Relaxed structures from a DFT study of interstitial He at the prismatic ⟨a⟩ edge dislocation in Co (P63/mmc)

They can include metastable forms and reference structures, such as a clean host or a free molecule. Learned potentials proposed many of the starting structures, and made any amorphous part.

The defect in the perfect supercell (Co256He, net moment 423.5 μB), relaxed in RPBE with the first 34 atoms held:
257
Lattice="20.1267 0 0 10.0633 17.4302 0 0 0 8.156" pbc="T T T"
Co 10.063 1.453 0
Co 10.063 5.81 0
Co 8.805 7.989 0
Co 11.321 7.989 0
Co 7.548 10.168 0
Co 10.063 10.168 0
Co 12.579 10.168 0
Co 16.353 12.346 0
Co 23.9 12.346 0
Co 20.127 14.525 0
Co 10.063 7.263 2.039
Co 8.805 9.441 2.039
Co 11.321 9.441 2.039
Co 15.095 11.62 2.039
Co 18.869 13.799 2.039
Co 21.385 13.799 2.039
Co 20.127 15.978 2.039
Co 10.063 1.453 4.078
Co 10.063 5.81 4.078
Co 8.805 7.989 4.078
Co 11.321 7.989 4.078
Co 7.548 10.168 4.078
Co 10.063 10.168 4.078
Co 12.579 10.168 4.078
Co 16.353 12.346 4.078
Co 23.9 12.346 4.078
Co 20.127 14.525 4.078
Co 10.063 7.263 6.117
Co 8.805 9.441 6.117
Co 11.321 9.441 6.117
Co 15.095 11.62 6.117
Co 18.869 13.799 6.117
Co 21.385 13.799 6.117
Co 20.127 15.978 6.117
Co 2.525 1.449 0.01
Co 17.605 1.449 0.011
Co 7.552 1.452 0
Co 12.577 1.453 0
Co 3.793 3.636 0.002
Co 6.3 3.634 0.001
Co 8.809 3.633 0
Co 11.319 3.633 0
Co 13.829 3.634 0.001
Co 16.336 3.636 0.003
Co 7.551 5.812 0
Co 12.576 5.813 0
Co 17.6 5.825 0.003
Co 20.128 5.82 0.01
Co 22.656 5.824 0.002
Co 6.293 7.991 0
Co 13.835 7.992 0
Co 16.348 7.997 0.001
Co 23.908 7.997 0.001
Co 15.094 10.17 0
Co 17.611 10.172 0
Co 20.128 10.172 0
Co 22.644 10.172 0
Co 25.161 10.17 0
Co 8.806 12.343 0
Co 11.322 12.343 0
Co 13.839 12.344 0
Co 18.87 12.349 0
Co 21.386 12.349 0
Co 26.417 12.344 0
Co 12.584 14.517 0.001
Co 15.099 14.523 0
Co 17.613 14.525 0
Co 22.643 14.526 0
Co 25.157 14.523 0
Co 27.672 14.517 0.001
Co 11.329 16.687 0.002
Co 16.358 16.703 0
Co 18.872 16.703 0
Co 21.385 16.704 0
Co 23.899 16.703 0
Co 28.928 16.688 0.003
Co 20.125 2.904 1.714
Co 1.258 0.714 2.03
Co 3.777 0.721 2.041
Co 6.293 0.721 2.038
Co 8.805 0.722 2.039
Co 11.317 0.724 2.039
Co 13.829 0.722 2.038
Co 16.344 0.721 2.042
Co 18.864 0.714 2.032
Co 2.525 2.906 2.031
Co 5.041 2.899 2.035
Co 7.551 2.901 2.038
Co 10.06 2.902 2.038
Co 12.57 2.901 2.038
Co 15.08 2.9 2.036
Co 17.598 2.907 2.032
Co 3.778 5.086 2.038
Co 6.291 5.083 2.039
Co 8.804 5.082 2.038
Co 11.317 5.082 2.038
Co 13.83 5.083 2.039
Co 16.343 5.087 2.037
Co 18.858 5.09 2.03
Co 21.39 5.091 2.031
Co 5.032 7.264 2.039
Co 7.547 7.262 2.039
Co 12.575 7.262 2.038
Co 15.09 7.264 2.039
Co 17.606 7.274 2.036
Co 20.124 7.268 2.041
Co 22.642 7.274 2.035
Co 6.287 9.441 2.038
Co 13.835 9.442 2.038
Co 16.35 9.447 2.038
Co 18.867 9.447 2.039
Co 21.381 9.447 2.038
Co 23.899 9.447 2.038
Co 7.544 11.617 2.038
Co 10.061 11.617 2.038
Co 12.578 11.618 2.038
Co 17.61 11.622 2.039
Co 20.125 11.623 2.039
Co 22.639 11.621 2.039
Co 25.154 11.619 2.038
Co 8.801 13.793 2.039
Co 11.32 13.794 2.039
Co 13.841 13.793 2.038
Co 16.354 13.797 2.039
Co 23.896 13.796 2.039
Co 26.409 13.793 2.038
Co 10.061 15.968 2.037
Co 12.586 15.968 2.036
Co 15.099 15.973 2.039
Co 17.613 15.974 2.039
Co 22.638 15.975 2.039
Co 25.151 15.973 2.038
Co 27.662 15.968 2.036
He 20.126 2.905 3.434
Co 2.526 1.448 4.068
Co 5.044 1.448 4.079
Co 15.085 1.448 4.079
Co 17.603 1.448 4.068
Co 7.554 1.451 4.078
Co 12.574 1.452 4.078
Co 3.838 3.634 4.07
Co 6.316 3.634 4.077
Co 8.811 3.633 4.078
Co 11.317 3.633 4.078
Co 13.813 3.634 4.077
Co 16.29 3.634 4.071
Co 5.051 5.821 4.081
Co 7.556 5.814 4.077
Co 12.571 5.814 4.078
Co 15.077 5.821 4.081
Co 20.128 5.821 4.068
Co 17.578 5.864 4.07
Co 22.677 5.864 4.07
Co 6.297 7.995 4.077
Co 13.831 7.995 4.077
Co 16.34 8.011 4.077
Co 18.869 8.001 4.079
Co 21.387 8.002 4.079
Co 23.915 8.01 4.077
Co 15.092 10.172 4.078
Co 17.611 10.175 4.078
Co 20.128 10.176 4.078
Co 22.645 10.174 4.078
Co 25.163 10.172 4.078
Co 8.805 12.338 4.078
Co 11.323 12.338 4.077
Co 13.84 12.342 4.078
Co 18.87 12.349 4.078
Co 21.385 12.35 4.078
Co 26.415 12.342 4.078
Co 10.064 14.505 4.081
Co 12.592 14.503 4.077
Co 15.101 14.522 4.078
Co 17.614 14.524 4.078
Co 22.642 14.526 4.078
Co 25.155 14.522 4.078
Co 27.664 14.503 4.077
Co 11.352 16.649 4.07
Co 28.903 16.648 4.071
Co 13.848 16.698 4.079
Co 16.361 16.701 4.078
Co 18.872 16.703 4.078
Co 21.385 16.704 4.078
Co 23.896 16.701 4.078
Co 26.408 16.698 4.079
Co 20.126 1.21 4.173
Co 18.659 3.752 4.173
Co 21.595 3.753 4.17
Co 1.293 0.706 6.123
Co 3.789 0.714 6.118
Co 6.297 0.72 6.117
Co 8.806 0.722 6.117
Co 11.316 0.724 6.117
Co 13.825 0.721 6.117
Co 16.332 0.714 6.118
Co 18.828 0.706 6.123
Co 2.548 2.88 6.123
Co 5.047 2.9 6.121
Co 7.553 2.901 6.118
Co 10.06 2.903 6.117
Co 12.568 2.902 6.118
Co 15.074 2.9 6.121
Co 17.573 2.88 6.123
Co 20.124 2.904 6.083
Co 3.773 5.083 6.117
Co 6.292 5.082 6.117
Co 8.804 5.083 6.118
Co 11.316 5.083 6.117
Co 13.829 5.083 6.117
Co 16.348 5.084 6.117
Co 18.869 5.125 6.123
Co 21.379 5.124 6.123
Co 5.031 7.265 6.117
Co 7.546 7.262 6.117
Co 12.576 7.262 6.117
Co 15.09 7.265 6.116
Co 17.603 7.279 6.121
Co 20.124 7.282 6.118
Co 22.645 7.279 6.121
Co 6.288 9.441 6.118
Co 13.834 9.442 6.118
Co 16.349 9.448 6.118
Co 23.9 9.448 6.118
Co 18.865 9.451 6.117
Co 21.383 9.451 6.117
Co 7.544 11.617 6.117
Co 10.061 11.618 6.117
Co 12.578 11.618 6.118
Co 17.61 11.623 6.117
Co 20.125 11.625 6.117
Co 22.639 11.622 6.117
Co 25.155 11.619 6.117
Co 8.801 13.793 6.117
Co 11.321 13.794 6.116
Co 13.841 13.792 6.118
Co 16.355 13.796 6.117
Co 23.895 13.796 6.117
Co 26.408 13.791 6.118
Co 10.061 15.974 6.117
Co 12.589 15.963 6.121
Co 15.102 15.97 6.117
Co 17.614 15.973 6.117
Co 22.636 15.974 6.117
Co 25.147 15.97 6.117
Co 27.659 15.962 6.121
Co 20.128 1.406 8.086
Co 18.829 3.655 8.086
Co 21.426 3.655 8.087
Co 5.038 1.451 8.155
Co 15.092 1.451 8.155
Co 5.038 5.814 8.152
Co 15.09 5.814 8.152
Co 18.869 7.995 8.155
Co 21.386 7.995 8.155
Co 10.065 14.519 8.152
Co 13.843 16.701 8.155
Co 26.414 16.702 8.155

The defect in the perfect supercell (Co256He, net moment 423.5 μB), relaxed in RPBE with the first 26 atoms held:
257
Lattice="20.1267 0 0 10.0633 17.4302 0 0 0 8.156" pbc="T T T"
Co 10.063 5.81 0
Co 11.321 7.989 0
Co 7.548 10.168 0
Co 12.579 10.168 0
Co 23.9 12.346 0
Co 20.127 14.525 0
Co 10.063 7.263 2.039
Co 8.805 9.441 2.039
Co 11.321 9.441 2.039
Co 25.158 11.62 2.039
Co 18.869 13.799 2.039
Co 21.385 13.799 2.039
Co 20.127 15.978 2.039
Co 10.063 5.81 4.078
Co 11.321 7.989 4.078
Co 7.548 10.168 4.078
Co 12.579 10.168 4.078
Co 23.9 12.346 4.078
Co 20.127 14.525 4.078
Co 10.063 7.263 6.117
Co 8.805 9.441 6.117
Co 11.321 9.441 6.117
Co 25.158 11.62 6.117
Co 18.869 13.799 6.117
Co 21.385 13.799 6.117
Co 20.127 15.978 6.117
Co 5.039 1.451 0.001
Co 7.553 1.452 0
Co 10.066 1.453 0
Co 12.579 1.453 0
Co 15.093 1.451 0.001
Co 8.81 3.633 0
Co 11.321 3.633 0
Co 5.039 5.814 0.004
Co 7.552 5.813 0
Co 12.577 5.813 0
Co 15.091 5.815 0.004
Co 6.295 7.992 0
Co 8.808 7.991 0
Co 13.835 7.992 0
Co 18.87 7.995 0.001
Co 21.387 7.995 0.001
Co 10.065 10.167 0
Co 15.094 10.171 0
Co 17.612 10.172 0
Co 20.128 10.172 0
Co 22.645 10.172 0
Co 25.162 10.171 0
Co 8.808 12.343 0
Co 11.323 12.344 0
Co 13.839 12.344 0
Co 16.355 12.348 0
Co 18.87 12.349 0
Co 21.386 12.349 0
Co 26.418 12.345 0
Co 10.066 14.519 0.004
Co 15.1 14.524 0
Co 17.614 14.526 0
Co 22.644 14.526 0
Co 25.158 14.523 0
Co 13.844 16.702 0.001
Co 16.359 16.703 -0.001
Co 18.873 16.704 0
Co 21.386 16.704 0
Co 23.9 16.703 0
Co 26.415 16.702 0.001
Co 20.129 1.406 0.07
Co 18.83 3.656 0.071
Co 21.427 3.656 0.069
Co 1.294 0.707 2.033
Co 3.791 0.715 2.038
Co 6.298 0.721 2.039
Co 8.807 0.723 2.039
Co 11.317 0.723 2.038
Co 13.826 0.721 2.039
Co 16.333 0.714 2.038
Co 18.829 0.706 2.033
Co 2.549 2.88 2.032
Co 5.049 2.9 2.035
Co 7.554 2.901 2.038
Co 10.062 2.902 2.039
Co 12.569 2.902 2.038
Co 15.075 2.9 2.035
Co 17.574 2.88 2.033
Co 3.773 5.083 2.038
Co 6.293 5.083 2.039
Co 8.805 5.083 2.038
Co 11.317 5.083 2.038
Co 13.83 5.083 2.039
Co 16.349 5.084 2.038
Co 18.87 5.125 2.033
Co 21.38 5.125 2.032
Co 5.032 7.265 2.039
Co 7.548 7.263 2.039
Co 12.576 7.262 2.039
Co 15.091 7.266 2.039
Co 17.603 7.279 2.035
Co 20.125 7.283 2.038
Co 22.647 7.28 2.035
Co 6.289 9.441 2.038
Co 13.835 9.442 2.038
Co 16.349 9.449 2.038
Co 23.901 9.449 2.038
Co 18.866 9.451 2.039
Co 21.384 9.451 2.039
Co 7.545 11.617 2.038
Co 10.062 11.618 2.039
Co 12.579 11.618 2.038
Co 15.095 11.62 2.039
Co 17.61 11.623 2.039
Co 20.125 11.625 2.039
Co 22.64 11.623 2.039
Co 8.802 13.793 2.039
Co 11.322 13.793 2.039
Co 13.842 13.792 2.038
Co 16.355 13.797 2.039
Co 23.896 13.796 2.039
Co 26.409 13.792 2.038
Co 10.062 15.974 2.038
Co 12.59 15.963 2.035
Co 15.103 15.97 2.039
Co 17.615 15.974 2.039
Co 22.637 15.974 2.039
Co 25.148 15.97 2.039
Co 27.661 15.962 2.035
Co 20.125 2.904 2.073
Co 20.127 1.212 3.984
Co 18.661 3.751 3.984
Co 21.598 3.754 3.983
Co 2.526 1.449 4.088
Co 5.045 1.448 4.077
Co 15.087 1.449 4.077
Co 17.604 1.448 4.088
Co 7.556 1.451 4.078
Co 10.066 1.452 4.078
Co 12.576 1.451 4.079
Co 3.84 3.635 4.085
Co 6.317 3.634 4.079
Co 8.813 3.632 4.078
Co 11.318 3.633 4.078
Co 13.814 3.634 4.079
Co 16.291 3.635 4.086
Co 5.052 5.822 4.075
Co 7.557 5.815 4.078
Co 12.572 5.815 4.079
Co 15.078 5.821 4.075
Co 20.129 5.821 4.088
Co 17.579 5.864 4.085
Co 22.679 5.866 4.085
Co 6.299 7.995 4.078
Co 8.81 7.991 4.078
Co 13.831 7.995 4.078
Co 16.341 8.011 4.079
Co 18.869 8.001 4.077
Co 21.388 8.002 4.077
Co 23.917 8.011 4.079
Co 10.065 10.165 4.078
Co 15.093 10.173 4.078
Co 17.611 10.175 4.078
Co 20.128 10.176 4.078
Co 22.645 10.174 4.078
Co 25.163 10.173 4.078
Co 8.807 12.337 4.079
Co 11.324 12.338 4.078
Co 13.841 12.342 4.078
Co 16.356 12.348 4.078
Co 18.871 12.35 4.078
Co 26.416 12.342 4.078
Co 21.386 12.35 4.078
Co 10.065 14.505 4.075
Co 12.592 14.504 4.079
Co 15.102 14.522 4.078
Co 17.615 14.525 4.078
Co 22.643 14.525 4.078
Co 25.156 14.521 4.079
Co 27.665 14.503 4.079
Co 11.352 16.65 4.085
Co 28.905 16.649 4.085
Co 13.849 16.698 4.077
Co 16.362 16.701 4.078
Co 18.873 16.703 4.078
Co 21.386 16.703 4.078
Co 23.897 16.701 4.078
Co 26.409 16.698 4.077
He 20.135 2.912 4.721
Co 1.259 0.715 6.124
Co 3.778 0.722 6.114
Co 6.294 0.721 6.117
Co 8.806 0.723 6.117
Co 11.318 0.723 6.117
Co 13.831 0.722 6.117
Co 16.345 0.721 6.115
Co 18.864 0.714 6.125
Co 2.525 2.907 6.125
Co 5.043 2.9 6.12
Co 7.553 2.901 6.118
Co 10.062 2.902 6.117
Co 12.571 2.901 6.118
Co 15.081 2.9 6.12
Co 17.598 2.906 6.125
Co 3.779 5.087 6.119
Co 6.292 5.083 6.117
Co 8.805 5.082 6.117
Co 11.317 5.082 6.118
Co 13.831 5.084 6.117
Co 16.344 5.087 6.118
Co 18.859 5.09 6.125
Co 21.392 5.091 6.125
Co 5.032 7.264 6.117
Co 7.548 7.263 6.117
Co 12.576 7.262 6.117
Co 15.091 7.265 6.117
Co 17.607 7.274 6.12
Co 20.125 7.269 6.115
Co 22.643 7.275 6.12
Co 6.288 9.441 6.117
Co 13.835 9.442 6.118
Co 16.351 9.447 6.118
Co 18.867 9.447 6.117
Co 21.383 9.447 6.117
Co 23.9 9.448 6.118
Co 7.545 11.618 6.118
Co 10.062 11.617 6.117
Co 12.579 11.618 6.118
Co 15.095 11.62 6.117
Co 17.611 11.622 6.117
Co 20.125 11.624 6.117
Co 22.64 11.622 6.117
Co 8.803 13.793 6.117
Co 11.321 13.794 6.117
Co 13.841 13.794 6.118
Co 16.355 13.798 6.117
Co 23.897 13.797 6.117
Co 26.41 13.794 6.118
Co 10.062 15.968 6.118
Co 12.587 15.969 6.12
Co 15.1 15.974 6.117
Co 17.613 15.975 6.117
Co 22.639 15.975 6.117
Co 25.152 15.973 6.117
Co 27.663 15.968 6.12
Co 20.124 2.903 6.442
Co 2.526 1.449 8.146
Co 17.606 1.449 8.146
Co 20.128 5.82 8.146
Co 3.794 3.636 8.153
Co 6.302 3.634 8.155
Co 13.829 3.634 8.155
Co 16.337 3.636 8.153
Co 17.601 5.825 8.153
Co 22.657 5.825 8.153
Co 16.348 7.998 8.155
Co 23.909 7.998 8.155
Co 12.585 14.517 8.155
Co 27.673 14.517 8.155
Co 11.33 16.687 8.153
Co 28.929 16.687 8.153

The defect in the perfect supercell (Co256He, net moment 423.5 μB), relaxed in RPBE with the first 24 atoms held:
257
Lattice="20.1267 0 0 10.0633 17.4302 0 0 0 8.156" pbc="T T T"
Co 11.321 7.989 0
Co 10.063 10.168 0
Co 12.579 10.168 0
Co 20.127 14.525 0
Co 22.643 14.525 0
Co 21.385 16.704 0
Co 11.321 5.084 2.039
Co 12.579 7.263 2.039
Co 11.321 9.441 2.039
Co 13.837 9.441 2.039
Co 21.385 13.799 2.039
Co 23.9 13.799 2.039
Co 11.321 7.989 4.078
Co 10.063 10.168 4.078
Co 12.579 10.168 4.078
Co 20.127 14.525 4.078
Co 22.643 14.525 4.078
Co 21.385 16.704 4.078
Co 11.321 5.084 6.117
Co 12.579 7.263 6.117
Co 11.321 9.441 6.117
Co 13.837 9.441 6.117
Co 21.385 13.799 6.117
Co 23.9 13.799 6.117
Co 2.527 1.45 -0.001
Co 5.041 1.459 0.006
Co 7.555 1.456 0.001
Co 10.068 1.454 0
Co 12.579 1.454 0
Co 15.091 1.456 0
Co 17.606 1.459 0.006
Co 11.324 3.634 -0.001
Co 21.387 3.644 -0.001
Co 10.069 5.814 -0.001
Co 12.578 5.815 -0.001
Co 20.123 5.816 0.006
Co 22.651 5.816 0.006
Co 8.811 7.993 -0.001
Co 13.835 7.994 -0.001
Co 18.867 7.995 0.001
Co 21.387 7.993 0
Co 23.906 7.995 0.001
Co 7.55 10.17 -0.001
Co 15.096 10.17 -0.001
Co 17.612 10.171 0
Co 20.129 10.171 0
Co 22.645 10.171 0
Co 25.161 10.172 0
Co 16.356 12.347 0
Co 18.871 12.348 0
Co 21.387 12.348 0
Co 23.902 12.349 0
Co 26.417 12.348 0
Co 15.099 14.523 0.001
Co 17.613 14.526 0
Co 25.16 14.527 0
Co 27.675 14.523 0.001
Co 13.84 16.699 0.006
Co 16.356 16.706 0
Co 18.872 16.705 0
Co 23.901 16.705 0
Co 26.417 16.706 0
Co 28.934 16.699 0.006
Co 1.253 0.494 1.983
Co 3.784 0.721 2.045
Co 6.299 0.721 2.04
Co 8.811 0.722 2.039
Co 11.319 0.723 2.039
Co 13.829 0.722 2.039
Co 16.34 0.721 2.039
Co 18.855 0.72 2.044
Co 5.091 2.911 2.042
Co 7.571 2.904 2.038
Co 10.067 2.903 2.039
Co 12.572 2.903 2.039
Co 15.069 2.904 2.039
Co 17.55 2.91 2.041
Co 2.719 3.024 1.983
Co 19.922 3.02 1.983
Co 3.808 5.134 2.042
Co 6.309 5.096 2.037
Co 8.813 5.086 2.039
Co 13.828 5.086 2.039
Co 16.332 5.095 2.037
Co 18.834 5.132 2.042
Co 21.384 5.097 2.045
Co 5.043 7.285 2.039
Co 7.553 7.269 2.039
Co 10.065 7.264 2.039
Co 15.088 7.268 2.039
Co 17.598 7.284 2.039
Co 20.125 7.275 2.04
Co 22.642 7.275 2.04
Co 6.29 9.447 2.039
Co 8.804 9.441 2.039
Co 16.35 9.447 2.039
Co 18.867 9.449 2.04
Co 21.383 9.448 2.04
Co 23.899 9.449 2.039
Co 7.542 11.616 2.039
Co 10.06 11.613 2.039
Co 12.58 11.613 2.039
Co 15.097 11.617 2.039
Co 17.611 11.621 2.039
Co 20.126 11.623 2.039
Co 22.641 11.623 2.039
Co 25.155 11.621 2.039
Co 8.791 13.778 2.039
Co 11.319 13.777 2.037
Co 13.848 13.779 2.039
Co 16.358 13.795 2.04
Co 18.87 13.798 2.039
Co 26.409 13.795 2.039
Co 10.036 15.924 2.041
Co 12.603 15.925 2.042
Co 15.103 15.972 2.04
Co 17.615 15.974 2.04
Co 20.127 15.974 2.039
Co 22.639 15.975 2.039
Co 25.151 15.975 2.039
Co 27.662 15.972 2.039
He 1.264 2.183 2.347
Co 2.557 1.433 4.13
Co 20.089 1.433 4.129
Co 5.048 1.458 4.077
Co 7.557 1.455 4.079
Co 10.068 1.454 4.079
Co 12.579 1.454 4.079
Co 15.09 1.455 4.078
Co 17.599 1.457 4.076
Co 3.797 3.646 4.098
Co 6.309 3.641 4.079
Co 8.817 3.636 4.079
Co 11.324 3.635 4.079
Co 13.831 3.637 4.079
Co 16.338 3.641 4.079
Co 18.85 3.645 4.098
Co 21.387 3.678 4.13
Co 5.049 5.824 4.079
Co 7.559 5.818 4.079
Co 10.069 5.814 4.078
Co 12.579 5.815 4.078
Co 15.088 5.818 4.079
Co 17.599 5.823 4.079
Co 20.12 5.823 4.077
Co 22.654 5.824 4.077
Co 6.299 7.997 4.079
Co 8.811 7.993 4.078
Co 13.835 7.994 4.079
Co 16.348 7.997 4.079
Co 18.867 7.997 4.079
Co 21.387 7.995 4.08
Co 23.907 7.997 4.079
Co 7.55 10.17 4.078
Co 15.096 10.169 4.079
Co 17.612 10.172 4.079
Co 20.129 10.172 4.079
Co 22.645 10.172 4.079
Co 25.162 10.172 4.079
Co 8.806 12.341 4.079
Co 11.323 12.339 4.079
Co 13.841 12.34 4.079
Co 16.356 12.347 4.079
Co 18.871 12.348 4.079
Co 21.387 12.349 4.079
Co 23.902 12.349 4.078
Co 26.417 12.347 4.079
Co 10.063 14.51 4.079
Co 12.584 14.51 4.079
Co 15.1 14.521 4.079
Co 17.614 14.526 4.079
Co 25.159 14.527 4.079
Co 27.673 14.522 4.078
Co 11.323 16.683 4.098
Co 13.844 16.693 4.077
Co 16.359 16.704 4.08
Co 18.873 16.705 4.079
Co 23.9 16.705 4.078
Co 26.414 16.704 4.08
Co 28.929 16.694 4.076
Co 1.256 0.718 6.121
Co 3.784 0.72 6.125
Co 6.293 0.724 6.12
Co 8.807 0.724 6.117
Co 11.319 0.723 6.117
Co 13.832 0.724 6.117
Co 16.346 0.725 6.12
Co 18.856 0.72 6.124
Co 2.522 2.91 6.122
Co 5.046 2.904 6.112
Co 7.555 2.903 6.117
Co 10.065 2.903 6.117
Co 12.575 2.903 6.117
Co 15.084 2.903 6.116
Co 17.593 2.904 6.111
Co 20.117 2.91 6.121
Co 3.779 5.098 6.112
Co 6.294 5.087 6.117
Co 8.808 5.084 6.117
Co 13.832 5.084 6.117
Co 16.345 5.088 6.117
Co 18.861 5.099 6.111
Co 21.383 5.098 6.125
Co 5.033 7.271 6.117
Co 7.548 7.265 6.117
Co 10.063 7.263 6.117
Co 15.092 7.265 6.117
Co 17.606 7.271 6.117
Co 20.124 7.269 6.12
Co 22.642 7.269 6.12
Co 6.288 9.445 6.117
Co 8.804 9.442 6.117
Co 16.352 9.445 6.117
Co 18.867 9.445 6.118
Co 21.383 9.445 6.118
Co 23.899 9.445 6.117
Co 7.543 11.619 6.117
Co 10.061 11.617 6.117
Co 12.579 11.617 6.117
Co 15.096 11.619 6.117
Co 17.611 11.621 6.118
Co 20.126 11.622 6.117
Co 22.641 11.622 6.117
Co 25.155 11.621 6.117
Co 8.798 13.792 6.116
Co 11.32 13.792 6.117
Co 13.841 13.792 6.117
Co 16.354 13.797 6.117
Co 18.869 13.798 6.117
Co 26.412 13.798 6.117
Co 10.053 15.965 6.111
Co 12.587 15.965 6.111
Co 15.098 15.974 6.12
Co 17.612 15.976 6.118
Co 20.126 15.975 6.117
Co 22.64 15.976 6.117
Co 25.154 15.977 6.118
Co 27.668 15.975 6.12
Co 3.813 3.655 8.122
Co 18.835 3.655 8.122
Co 11.323 16.665 8.121
Co 20.119 1.45 8.154
Co 6.312 3.64 8.152
Co 8.817 3.636 8.155
Co 13.83 3.637 8.155
Co 16.335 3.64 8.151
Co 5.05 5.826 8.152
Co 7.56 5.818 8.154
Co 15.087 5.818 8.154
Co 17.598 5.826 8.152
Co 6.299 7.998 8.155
Co 16.348 7.998 8.155
Co 8.805 12.34 8.155
Co 11.323 12.339 8.154
Co 13.841 12.34 8.155
Co 10.061 14.508 8.151
Co 12.585 14.508 8.152
